Simulation summary

HfVSn4 in I4/mcm / r²SCAN / Hf–V nearest-neighbor distance 2.88 Å / V–Sn nearest-neighbor distance 2.90 Å
TiAl2Cl8 in No. 14 / r2SCAN+U+rVV10 / Al–Cl nearest-neighbor distance 2.10 Å / Ti–Cl nearest-neighbor distance 2.55 Å
ZnAgSr2N in No. 11 / r²SCAN / Zn–N nearest-neighbor distance 1.92 Å / Sr–N nearest-neighbor distance 2.54 Å / Ag–Zn nearest-neighbor distance 2.56 Å
YAuBi2 in I4/mmm / r2SCAN+rVV10 / Au–Bi nearest-neighbor distance 2.98 Å / Y–Au nearest-neighbor distance 3.20 Å / first-neighbor distance r(Bi–Bi) 3.24 Å
C28H18N4O2 in No. 2 / r2SCAN+rVV10 / C–H nearest-neighbor distance 1.08 Å / C–N nearest-neighbor distance 1.16 Å / C–O nearest-neighbor distance 1.35 Å / first-neighbor distance r(C–C) 1.36 Å
AlInNa2F6 in No. 146 / r²SCAN / Al–F nearest-neighbor distance 1.79 Å / Na–F nearest-neighbor distance 2.26 Å / In–F nearest-neighbor distance 2.45 Å
EuAtCl in No. 62 / r2SCAN+rVV10 / Eu–Cl nearest-neighbor distance 2.96 Å / Eu–At nearest-neighbor distance 3.48 Å
Eu2RbF7 in No. 65 / r²SCAN / Eu–F nearest-neighbor distance 2.23 Å / Rb–F nearest-neighbor distance 3.10 Å
HfGaTe in No. 129 / r²SCAN / first-neighbor distance r(Ga–Ga) 2.71 Å / Hf–Te nearest-neighbor distance 2.91 Å
Ni5Y3Si in No. 74 / r²SCAN / Ni–Si nearest-neighbor distance 2.29 Å / Y–Ni nearest-neighbor distance 2.74 Å
BaPdPtAl in R3m / r²SCAN / Pt–Al nearest-neighbor distance 2.56 Å / Pd–Al nearest-neighbor distance 2.60 Å / Ba–Pt nearest-neighbor distance 3.41 Å
MnAgKI4 in No. 82 / r2SCAN+U+rVV10 / Mn–I nearest-neighbor distance 2.77 Å / Ag–I nearest-neighbor distance 2.82 Å / K–I nearest-neighbor distance 3.47 Å
NiSiAsP2 in Cm / r²SCAN / first-neighbor distance r(P–P) 2.25 Å / Ni–Si nearest-neighbor distance 2.27 Å / As–P nearest-neighbor distance 2.35 Å
NiCuAl in Pnma / r²SCAN / Ni–Al nearest-neighbor distance 2.46 Å / first-neighbor distance r(Cu–Cu) 2.47 Å
Pu2ONBr in No. 12 / r²SCAN / Pu–N nearest-neighbor distance 2.26 Å / Pu–O nearest-neighbor distance 2.26 Å / Pu–Br nearest-neighbor distance 3.24 Å
Au2Pd5Sc in No. 55 / r²SCAN / Sc–Pd nearest-neighbor distance 2.76 Å / Pd–Au nearest-neighbor distance 2.79 Å
VKCsS3 in No. 12 / r2SCAN+rVV10 / V–S nearest-neighbor distance 2.14 Å / K–S nearest-neighbor distance 3.17 Å / Cs–S nearest-neighbor distance 3.44 Å
GaCaSi in No. 109 / r²SCAN / Ga–Si nearest-neighbor distance 2.38 Å / Ca–Ga nearest-neighbor distance 3.19 Å
In5Sn2Bi in Pbam / r²SCAN / In–Sn nearest-neighbor distance 2.94 Å / In–Bi nearest-neighbor distance 3.11 Å
Co6La12Ca in No. 204 / r²SCAN / first-neighbor distance r(Co–Co) 2.27 Å / La–Co nearest-neighbor distance 2.74 Å / Ca–La nearest-neighbor distance 3.88 Å
GaAgScY in No. 216 / r²SCAN / Sc–Ag nearest-neighbor distance 3.03 Å / Y–Ag nearest-neighbor distance 3.03 Å / Y–Ga nearest-neighbor distance 3.03 Å
PuMnBaO6 in No. 163 / r²SCAN / Mn–O nearest-neighbor distance 1.91 Å / Pu–O nearest-neighbor distance 2.06 Å / Ba–O nearest-neighbor distance 2.69 Å
Zn3IrSr2Ge4 in No. 115 / r²SCAN / Ir–Ge nearest-neighbor distance 2.53 Å / Zn–Ge nearest-neighbor distance 2.53 Å / Sr–Zn nearest-neighbor distance 3.32 Å
Li2Cr(PO4)2 in Cc / r2SCAN+U / P–O nearest-neighbor distance 1.51 Å / Cr–O nearest-neighbor distance 1.84 Å / Li–O nearest-neighbor distance 1.86 Å
AmNaCs2Br6 in No. 225 / r2SCAN+rVV10 / Am–Br nearest-neighbor distance 2.83 Å / Na–Br nearest-neighbor distance 2.83 Å / Cs–Br nearest-neighbor distance 4.01 Å
Zn2BiTlCl8 in No. 148 / r2SCAN+rVV10 / Zn–Cl nearest-neighbor distance 2.18 Å / Bi–Cl nearest-neighbor distance 2.72 Å / Tl–Cl nearest-neighbor distance 3.56 Å
ZnRuCoTi in No. 216 / r²SCAN / Co–Zn nearest-neighbor distance 2.57 Å / Ti–Co nearest-neighbor distance 2.57 Å / Ti–Ru nearest-neighbor distance 2.57 Å
HfZrCoAs in P21/m / r²SCAN / Co–As nearest-neighbor distance 2.44 Å / Hf–Co nearest-neighbor distance 2.64 Å / Zr–Co nearest-neighbor distance 2.64 Å
Cs3PuO4(OH)2·H2O in P21/c / r2SCAN+U / O–H nearest-neighbor distance 0.97 Å / Pu–O nearest-neighbor distance 1.87 Å / Cs–O nearest-neighbor distance 3.01 Å
TbIrIn in P-62m / r²SCAN / Ir–In nearest-neighbor distance 2.75 Å / Tb–Ir nearest-neighbor distance 3.01 Å
In2Sr2Ba in No. 127 / r²SCAN / first-neighbor distance r(In–In) 3.05 Å / Sr–In nearest-neighbor distance 3.59 Å / Ba–In nearest-neighbor distance 3.70 Å
AuRh2Zr in No. 123 / r²SCAN / Rh–Au nearest-neighbor distance 2.80 Å / Zr–Rh nearest-neighbor distance 2.80 Å